Computed values

Calculations on amorphous In-Sn-Zn oxide (In:Sn:Zn = 3:1:2) with r²SCAN (remark: a learned potential made the glass; not checked against measurements) yield a share of Zn atoms with coordination number 3 of 3 %, a share of Zn atoms with coordination number 4 of 61 %, a share of Zn atoms with coordination number 5 of 33 % and a share of Zn atoms with coordination number 6 of 2 %.

Calculations on amorphous In-Ga-Zn-O (In:Ga:Zn = 1:1:2) with r²SCAN (remark: a learned potential made the glass) yield a share of Zn atoms with coordination number 3 of 3 %, a share of Zn atoms with coordination number 4 of 81 %, a share of Zn atoms with coordination number 5 of 16 % and a share of Zn atoms with coordination number 6 of 0 %.

Calculations on amorphous In-Hf-Zn oxide (In:Hf:Zn = 3:1:2) with r²SCAN (remark: a learned potential made the glass; not checked against measurements) yield a share of Zn atoms with coordination number 3 of 2 %, a share of Zn atoms with coordination number 4 of 67 %, a share of Zn atoms with coordination number 5 of 29 % and a share of Zn atoms with coordination number 6 of 2 %.

With r²SCAN, we obtain for amorphous gallium-zinc oxide with a cation ratio of Ga:Zn = 1:2 (remark: a learned potential made the glass) a share of Zn atoms with coordination number 3 of 4 %, a share of Zn atoms with coordination number 4 of 86 % and a share of Zn atoms with coordination number 5 of 11 %.